DFT results

Within r²SCAN, NiCoFe<sub>2</sub>(001) surface [Cmcm] (slab thickness = 4.0 Å) is found to have an electronic density of states near the Fermi level (within about 0.2 eV) of 0.465 states/eV per atom, a near-E<sub>F</sub> spin polarization of -26.78 % and a maximum local spin moment of 3.090 μB.
Within r²SCAN+D3(BJ), VF4 [P21/c] is found to have a length of lattice vector a of 5.208 Å, a b of 4.941 Å, a c of 5.332 Å, a crystallographic density D<sub>x</sub> of 3.486 g/cc, an average nearest-neighbor distance of 1.813 Å and an angle β between the conventional lattice vectors a and c of 118.2 degrees. Experimentally, it has a density of 3.15 g/cm³ (293 K, pyknometry).